First-principles data

compound & symmetry & functional & remark & K/G & v$_{l}$ [km/s] & speed of sound (transverse waves) [km/s] & average sound velocity [km/s] & Debye temperature (Θ$_{D}$) [K] & lower limit of lattice thermal conductivity [W/mK] \\
\hline
Sc3ZrO6 & P21/m & r2SCAN & metallic, and in good metals electrons carry most of the heat & 2.11 & 8.22 & 4.43 & 4.95 & 661 & 1.9 \\
CaCr$_{2}$(P$_{2}$O$_{7}$)$_{2}$ & No. 1 & r²SCAN+U & - & 1.55 & 7.10 & 4.18 & 4.63 & 607 & 1.7 \\
ZnSnSbP & No. 9 & r²SCAN+rVV10 & - & 1.79 & 4.49 & 2.54 & 2.83 & 283 & 0.60 \\
erbium iron carbide Er$_{2}$FeC$_{4}$ & No. 72 & r2SCAN & metallic, and in good metals electrons carry most of the heat & 2.19 & 5.56 & 2.96 & 3.31 & 425 & 1.2 \\
Ni$_{3}$Sb(PO$_{4}$)$_{4}$ & No. 6 & r²SCAN+U & - & 1.26 & 5.67 & 3.52 & 3.88 & 518 & 1.4 \\
magnesium manganese telluride MgMnTe$_{4}$ & No. 14 & r²SCAN+rVV10 & - & 1.64 & 3.76 & 2.18 & 2.42 & 236 & 0.49 \\
barium samarium indium telluride Ba$_{2}$SmInTe$_{5}$ & No. 36 & r²SCAN+rVV10 & - & 1.81 & 3.09 & 1.74 & 1.94 & 174 & 0.33 \\
SrRu2O6 & P63/mcm & r2SCAN & - & 2.65 & 5.54 & 2.77 & 3.11 & 386 & 1.1 \\
Mn-Au-Al compound MnAu$_{6}$Al & No. 139 & r2SCAN & metallic, and in good metals electrons carry most of the heat & 7.10 & 3.30 & 1.14 & 1.29 & 150 & 0.47 \\
vanadium molybdenum silicide V$_{12}$MoSi$_{3}$ & No. 47 & r2SCAN & metallic, and in good metals electrons carry most of the heat & 2.31 & 7.20 & 3.77 & 4.22 & 533 & 1.5 \\
La-Ni-Sn compound La$_{4}$NiSn$_{8}$ & No. 25 & r2SCAN & metallic, and in good metals electrons carry most of the heat & 1.65 & 3.85 & 2.23 & 2.48 & 243 & 0.50 \\
AgZrTeO$_{6}$ & No. 15 & r2SCAN & - & 2.16 & 4.62 & 2.47 & 2.76 & 346 & 0.94 \\